First-principles data

## Zn5RuSc6(010) slab (Cmmm), terminated by Sc2Zn2 over Sc2RuZn
DFT (r2SCAN) results
work function: 3.9 eV

## Ir5TiMg2B2(100) slab (P4/mbm), terminated by Mg over Ir
DFT (r2SCAN) results
work function: 4.5 eV

## Ga2NiLa6(0001) slab (P-62m), terminated by La3Ga2 over La3Ni
DFT (r2SCAN) results
work function: 2.6 eV

## SrFe2As2 (I4/mmm), (001) surface, ending in half a plane of Sr over As
DFT (r2SCAN) results
work function: 1.2 eV

## CdSiAs2 (P-4m2), (100) surface, ending in SiAs over CdAs
DFT (r2SCAN) results
work function: 4.6 eV

## CoSi2 (Cmce), (100) surface, ending in half a plane of Si over Co
DFT (r2SCAN) results
work function: 4.9 eV
experiment: CoSi2 (Fm-3m): work function 4.55 eV (polycrystal)

## ordered La3IrTe1.5Se0.5(100) slab (C2/m), terminated by Te over LaIr
r²SCAN+rVV10 results
work function: 3.3 eV

## ReAl6 (Cmcm), (111) surface, ending in Al over Al and 2 Al
DFT (r2SCAN) results
work function: 4.3 eV

## In2BaP2(10-11) slab (P6_3/mmc), terminated by half a plane of BaIn2 over In
r²SCAN+rVV10 results
work function: 2.8 eV

## Rh2CrTe4(100) slab (C2/m), terminated by half a plane of Cr over 2 Te
DFT (r2SCAN) results
work function: 4.0 eV

## BaPt2 (Fd-3m), (111) surface, ending in Ba over 3 Pt
DFT (r2SCAN) results
work function: 1.8 eV

## GdAl3 (R-3m), (10-11) surface, ending in GdAl over Gd
DFT (r2SCAN) results
work function: 3.1 eV

## AuAg3Y4(100) slab (P4/mmm), terminated by 4 Y over Ag3Au
DFT (r2SCAN) results
work function: 3.3 eV

## PtZrGe(210) slab (Pnma), terminated by Ge over Zr
DFT (r2SCAN) results
work function: 4.3 eV

## Bi2PtY5(010) slab (Pnma), terminated by Bi over Y
r²SCAN+rVV10 results
work function: 3.7 eV

## Nb5Si3(10-10) slab (P6_3/mcm), terminated by Si over Nb
DFT (r2SCAN) results
work function: 4.7 eV